DFT results

[r²SCAN] orthorhombic W2Co3Al (space group Cmmm) (remark: without LO-TO splitting): top optical phonon = 441 cm⁻¹
[TPSS] monoclinic ordered Cd0.5Hg0.25Zn0.25Se (space group Cm): calculated band gap = 0.36 eV